DFT results

Calculations on the (Lu_Hf–Zr_Hf) defect complex in monoclinic hafnia in P2_1/c (charge +1, spin 1, about C1 symmetry, nucleus: O with 1 Zr at 2.07 Å, 1 Hf at 2.10 Å, 1 O at 2.34 Å and 1 Lu at 2.43 Å, 2.95 Å from the atom with the most spin) with DD-PBE0 on HSE06 geometries yield an isotropic ¹⁷O hyperfine coupling a of -24.6 MHz, an axial ¹⁷O hyperfine coupling b (A∥ = a + 2b) of -37.7 MHz, a quadrupole coupling eQVzz/h of ¹⁷O of -8.69 MHz and a net spin on the atom (in its Voronoi cell) of 0.481 electrons.
With r2SCAN on HSE06 geometries, we obtain for the (F_O–Zr_Al) defect complex in sapphire (aluminum oxide) (charge +1, spin 1/2, about C1 symmetry, nucleus: O with 4 Al at 1.89 to 2.02 Å, 3.04 Å from the atom with the most spin) (remark: in a test radical the isotropic part was over 25% off the all-electron value) an isotropic ¹⁷O hyperfine coupling a of -14.1 MHz and an axial ¹⁷O hyperfine coupling b (A∥ = a + 2b) of -1.47 MHz.
Calculations on the Bi_Zr defect in monoclinic zirconium dioxide in P2_1/c (charge 0, spin 1/2, about C1 symmetry, nucleus: O with 3 Zr at 2.16 to 2.24 Å and 1 Bi at 2.27 Å, 2.27 Å from the atom with the most spin) with PBEsol on HSE06 geometries (remark: this charge is never the stable one) yield an isotropic ¹⁷O hyperfine coupling a of -41.5 MHz, an axial ¹⁷O hyperfine coupling b (A∥ = a + 2b) of -19.9 MHz, a quadrupole coupling eQVzz/h of ¹⁷O of -2.31 MHz and a net spin on the atom (in its Voronoi cell) of 0.128 electrons.